Simulation summary

Si$_{40}$O$_{40}$N$_{18}$C$_{10}$H$_{14}$ model of amorphous SiOCN with 11 at.% hydrogen, reaction Si-C + NH3 → Si-NH2 + H-C of one molecule with one Si-C bond, at one 1.89 Å bond picked for a low transition state, with the attacked Si bonded to 2 O, 1 N and 1 C, and the leaving C to 2 H and 2 Si at angles of 101°, 111° and 118° to the bond, with the molecule beside it, before it reacts by r2SCAN+rVV10 (remark: the glass is a bond-switching model) => Bader charge of the attacked Si 3.09 e, Bader charge of the leaving C -1.43 e, Bader charge of the molecule's N -1.23 e, Bader charge of the transferred H 0.39 e
CCHCHC* + O* → CCHCC* + OH* on W(110) by optB88-vdW//rev-vdW-DF2 (remark: not checked against measurements) => reaction energy (each species adsorbed separately) 1.32 eV
hexagonal YPtP in P-6m2, no. 187, crystal structure from r2SCAN by LAK => mean Fermi velocity 6.41 ×10⁵ m/s
monoclinic HfO2 in P21/c, S on O's site, charge -1, spin 1/2, on the O site with 3 Hf at a mean 2.08 Å, about C1 symmetry, nucleus: Hf with 7 O at 2.05 to 2.26 Å, 5.58 Å from the atom with the most spin by PBEsol on HSE06 geometries => net spin on the atom (in its Voronoi cell) 0.009 electrons
N-for-O substitution in amorphous In-Ga oxide with 1 In to every 1 Ga, where the host O had bonds of 1.81 Å to Ga and 2.05 and 2.21 Å to In, Fermi level at the bottom of the conduction band, with respect to 1/2 N$_{2}$ and 1/2 O$_{2}$ by HISS (remark: a learned potential made the glass; not checked against measurements, and a related check on crystals missed; a single hole may be bound too weakly; one site in one model) => formation energy (charge 0) 4.94 eV
bare Si(100), with buckled dimers (p(2×2)), etch step XeF2(g) → 2 F (each on 1 Si) + Xe (near the surface, with no covalent bond to it) (XeF2 breaking its Xe-F bond), 1.18 nm² cell by r2SCAN+rVV10 => zero-point correction to the reaction energy (from the separated reactants to the product) 0.04 eV
4H-silicon carbide, Ti–vacancy defect pair (Ti$_\text{Si}$–Va$_\text{Si}$), 4H polytype, charge -2, spin 1, on the hexagonal site of Si and the quasi-cubic site of Si, about Cs symmetry, nucleus: Ti with 4 C at 1.85 to 2.10 Å, part of the defect, 4.4 Å from the atom with the most spin by HSE06 (remark: not checked against measurements) => quadrupole coupling eQVzz/h of ⁴⁷Ti -37.3 MHz, field-gradient asymmetry η 0.51
dissociation of MoO(acac)* into Mo(acac)* and O* on Mo(110), acac: acetylacetonate by harmonic transition-state theory on RPBE//rev-vdW-DF2 (remark: the barrier may be far too high, as the path may not begin at the reactant's lowest pose) => log10 of the forward rate constant in s⁻¹ (200 °C) 2.4, log10 of the forward rate constant in s⁻¹ (300 °C) 4.2, log10 of the forward rate constant in s⁻¹ (400 °C) 5.5, log10 of the backward rate constant in s⁻¹ (300 °C, per site at unit coverages) 5.2
argutite (germanium dioxide), Al–vacancy defect pair (Al$_\text{Ge}$–Va$_\text{O}$), charge -1, atom: Ge with 5 O at 1.91 to 1.95 Å, 1.7 Å from the defect by r2SCAN ΔSCF (remark: such values missed their lab check) => core-level Ge 2p binding-energy shift (relative to the perfect crystal) -1.09 eV, initial-state part of the Ge 2p shift (relative to the perfect crystal) -0.51 eV, final-state (screening) part of the Ge 2p shift (relative to the perfect crystal) -0.58 eV
hydrogen-free a-SiOC containing 9 at.% carbon (Si$_{42}$C$_{10}$O$_{64}$ cell), reaction Si-O + H2 → Si-H + H-O of one molecule with one Si-O bond, attack at the Si of one SiO4 unit, 1.61 Å bond taken as typical, leaving O shared by 2 Si with a bridging angle of 121° by transition-state theory on r2SCAN+rVV10 (remark: not checked against measurements; the glass is a bond-switching model; the attacked bond doesn't fully break; no tunnelling or back reaction) => log10 of the prefactor in s⁻¹ (including the zero-point term, 25 °C) 9.4, log10 of the rate constant in s⁻¹ (once the molecule is beside the bond, 400 °C) -8.3, log10 of the rate per bond in s⁻¹ (in equilibrium with the gas at 1 bar, 400 °C) -10.6, log10 of the prefactor in s⁻¹ (including the zero-point term, 400 °C) 9.4, log10 of the rate constant in s⁻¹ (once the molecule is beside the bond, 900 °C) -0.9, log10 of the rate per bond in s⁻¹ (in equilibrium with the gas at 1 bar, 900 °C) -3.3
BN in F-43m, Be on B's site next to C on N's site, charge 0, C3v symmetry, atom: the defect's C, with 3 B and 1 Be as neighbours by r²SCAN => single-atom (Einstein) wavenumber (stiffest axis, with all other atoms held) 971 cm-1, single-atom (Einstein) wavenumber (middle axis, with all other atoms held) 952 cm-1, single-atom (Einstein) wavenumber (softest axis, with all other atoms held) 666 cm-1
gaseous IrH2F, name: fluorodihydridoiridium by binary-encounter-Bethe (BEB) theory on Hartree-Fock orbitals with an ωB97M-V threshold (remark: not checked against measurements; Hartree-Fock's electronic state may differ from DFT's) => peak total electron-impact ionization cross section 7.58 Å², electron energy at the peak of the ionization cross section 84 eV